First-principles data

The (010) surface of TlCdSb (Pnma) (9.9 Å film) was studied in hybrid DFT (HSE06), where its EA equals 3.54 eV. Within vdW-DF3-opt1, the (010) surface of Cd2SeTe (Pmc21) (7.7 Å film) is found to have an EA of 4.48 eV. Within DFT (r2SCAN), stannite-type Cu2CdSiTe4(100) (12.2 Å thick layer) is found to have an EA of 4.69 eV. Pb2Sn2SeTe3(100) (C2/m, no. 12) (14.5 Å thick layer) was studied in DFT (LDA), where its EA equals 4.31 eV. CsI2Br(001) (Pnma, no. 62) (14.5 Å thick layer) was studied in hybrid DFT (HSE06), where its EA equals 3.66 eV. Within HSE12s, the (100) surface of NaCoNi2O6 (C2/m) (9.3 Å film) is found to have an EA of 6.52 eV. Within DFT-PBEsol, Li2O(101) (P42/mnm, no. 136) (12.4 Å thick layer) is found to have an EA of 1.08 eV. Within hybrid DFT (HSE06), the (001) surface of GdVO4 (I41/a) (5.6 Å film) is found to have an EA of 3.51 eV. Rb3TaSe2Po2(110) (Fmm2, no. 42) (8.5 Å thick layer) was studied in SCAN+rVV10, where its EA equals 3.03 eV. Within rVV10, a sheet of TiSn4S9Se (Cm) (2 layers) is found to have an EA of 6.01 eV. Within DFT-PBEsol, YFeF6(001) (Fm-3m, no. 225) (12.3 Å thick layer) is found to have an EA of 6.60 eV. RbVBr3(10-10) (P63/mmc, no. 194) (12.7 Å thick layer) was studied in DFT (r2SCAN), where its EA equals 1.90 eV. Within DFT-PBEsol, SrYAgSTe2(010) (Cmcm, no. 63) (21.4 Å thick layer) is found to have an EA of 2.53 eV. The (001) surface of perovskite LuGaO3 (Pnma) (10.3 Å film) was studied in TM, where its EA equals 3.64 eV. Within hybrid DFT (HSE06), HgZn4Se2Te3(11-20) (R3m, no. 160) (4.2 Å thick layer) is found to have an EA of 3.13 eV. BaZrO3(10-10) (R-3c, no. 167) (3.4 Å thick layer) was studied in DFT-PBEsol, where its EA equals 1.85 eV.